First-principles data

TaBiTe4 (P-6m2, hexagonal), under uniaxial strain of -0.75% in the [11-20] direction / rev-vdW-DF2 / electronic DOS in a window of about ±0.2 eV centered on the Fermi energy: 0.894 states/eV per atom / strain energy: 0.349 meV atom⁻¹ / uniaxial stress (tension positive): -0.313 GPa